r2SCAN+U+rVV10 run on FeNbO2F4 (P21) finished: largest atomic moment = 4.07 μB, magnetisation = 0.00 T, lead of parallel spins over the best other order = -93 meV per magnetic atom
DFT-r2SCAN run on Sc₂GaO₄ (#147) finished: net moment = 0.00 μB/atom
r2SCAN+rVV10 run on MnFeSe₂I (#47) finished: density = 4.67 g/cm³, energy above competing phases = 300 meV/atom, cohesive energy = 3.37 eV/atom, states at Fermi level = 0.53 per eV per atom
DFT-r2SCAN run on Sr₃IrO₅ (#4) (remark: the magnetic order is undecided) finished: largest atomic moment = 0.47 μB, magnetisation = 0.09 T